Within r2SCAN ΔSCF, the F–N complex (F$_\text{S}$–N$_\text{S}$) in molybdenite (MoS$_{2}$) (space group No. 194) (2H polytype, at the measured lattice, charge 0, atom: Mo with 1 N at 1.98 Å, 1 F at 2.27 Å and 4 S at 2.39 to 2.40 Å, 2.0 Å from the defect) (remark: such values missed their lab check, which had only other elements) is found to have a core-level Mo 3d binding-energy shift (relative to the perfect crystal) of 0.34 eV, an initial-state part of the Mo 3d shift (relative to the perfect crystal) of 0.35 eV and a final-state (screening) part of the Mo 3d shift (relative to the perfect crystal) of -0.01 eV.